{"compound": "gas-phase reaction Al(dmap)(CH3)2 → Al(CH3N(CH3)CH2CH(CH2)O)(CH3) + CH4", "system": "dmap: 1-dimethylamino-2-propoxide", "method": "CCSD(T)//PBE0-D3(BJ)", "remark": "the same calculation in ωB97M-V missed its lab check on main-group barriers", "activation enthalpy at 298 K (one step) [kJ/mol]": 281.8}
{"compound": "anatase (TiO2)", "system": "Fe replacing Ti, charge 0, spin 2, about D2d symmetry, nucleus: O with 3 Ti at 1.93 to 1.98 Å, 3.85 Å from the atom with the most spin, mean of 8 alike", "method": "HSE06", "principal ¹⁷O hyperfine value (smallest in size) [MHz]": 0.09, "principal ¹⁷O hyperfine value (middle in size) [MHz]": 0.15, "principal ¹⁷O hyperfine value (largest in size) [MHz]": -0.53, "core-polarization part of the isotropic ¹⁷O hyperfine coupling [MHz]": 0.05}
{"compound": "non-crystalline In-Zn oxide of metal composition In:Zn = 2:1", "system": "In atom (with a share of the trapped electrons; neighbours O at 2.19, 2.20, 2.30, 2.32 and 2.32 Å; nearest metal In at 3.04 Å; 2.42 Å from the defect) at interstitial H (charge -1; as a hydroxyl; nearest metals In at 2.3 Å, Zn at 2.3 Å, In at 2.4 Å, In at 2.5 Å and In at 2.9 Å)", "method": "r2SCAN", "remark": "not checked against measurements; a learned potential made the glass; it may ionize in a larger cell; metals trap two of the electrons, and in HSE06 such forms are almost never as stable as charge +1; includes a lasting rearrangement of the glass; without the cell's charged background, about 0.2 eV higher per unit of positive charge; with the core hole its sign may differ", "initial-state In 1s binding-energy shift (relative to its element's mean in the defect-free film) [eV]": 0.39, "initial-state In 1s binding-energy shift (relative to the same atom without the defect) [eV]": 0.79}
{"compound": "clean CoSi2(111) terminated by a Si-Co-Si trilayer", "system": "full inhibitor layer of butanethiol (bound by BuSH → C4H9S* + H*), inhibitor coverage 3.6 nm⁻² (molecules), 1.10 nm² cell", "method": "r2SCAN+rVV10", "remark": "this method missed its lab check on layers' densities and losses", "mean reaction energy per molecule [eV]": -2.25, "reaction energy of putting back the most weakly held molecule [eV]": -1.89}
{"compound": "Ta_Mo in Mo3Si(110) (Si-terminated, site depth 1.5 Å)", "method": "BEEF-vdW on rescaled rev-vdW-DF2 geometries", "remark": "the same calculation in rev-vdW-DF2 missed its lab check on pure metals", "substitution energy (Ta taken from solid Ta, Mo returned to solid Mo) [eV]": -0.18, "segregation energy (from the like site 4.1 Å deep, negative if this site is favored) [eV]": -0.03}
{"compound": "gaseous MoCl3(OtBu)⁺", "system": "doublet, cation of: (tert-butoxo)trichloromolybdenum", "method": "ωB97X-D3(BJ)", "highest Hirshfeld spin population on one Cl atom": 0.10, "Hirshfeld spin population on the tert-butoxo ligand": 0.03}
{"compound": "CHC* → CH* + C* on Al/Sc-terminated Al3Sc(111)", "method": "RPBE//rev-vdW-DF2", "activation barrier from the adsorbed reactant [eV]": 1.23}
{"compound": "gaseous H2S2", "system": "name: disulfane", "method": "ωB97M-V//ωB97X-D3(BJ)", "change in the cation's energy on relaxing from the neutral's geometry [eV]": -1.05}